Simulation summary

- Ni$_8$GaB$_2$ (space group C2/m): DFT-r2SCAN bare plasma frequency ω$_{pl}$ 3.54 eV, v$_F$,rms 2.85 ×10⁵ m/s, electrical resistivity times electron MFP 12.0 ×10⁻¹⁶ Ω m², minimum plasma frequency 3.23 eV, highest plasma frequency ω$_p$ in any direction 3.95 eV, ρλ product along the best axis 9.96 ×10⁻¹⁶ Ω m²
- TiNbMoZn (space group P4mm): DFT-r2SCAN bare plasma frequency ω$_{pl}$ 4.14 eV, v$_F$,rms 3.52 ×10⁵ m/s, electrical resistivity times electron MFP 11.2 ×10⁻¹⁶ Ω m², minimum plasma frequency 3.95 eV, highest plasma frequency ω$_p$ in any direction 4.23 eV, ρλ product along the best axis 10.7 ×10⁻¹⁶ Ω m²
- La$_2$SeS (space group R$\bar{3}$m): r2SCAN+rVV10 bare plasma frequency ω$_{pl}$ 3.88 eV, v$_F$,rms 5.54 ×10⁵ m/s, electrical resistivity times electron MFP 19.8 ×10⁻¹⁶ Ω m², minimum plasma frequency 2.86 eV, highest plasma frequency ω$_p$ in any direction 4.30 eV, ρλ product along the best axis 16.9 ×10⁻¹⁶ Ω m²
- Nb$_5$AlSb$_2$ (space group I4/mcm): DFT-r2SCAN bare plasma frequency ω$_{pl}$ 3.01 eV, v$_F$,rms 3.80 ×10⁵ m/s, electrical resistivity times electron MFP 22.3 ×10⁻¹⁶ Ω m², minimum plasma frequency 2.78 eV, highest plasma frequency ω$_p$ in any direction 3.41 eV, ρλ product along the best axis 18.2 ×10⁻¹⁶ Ω m²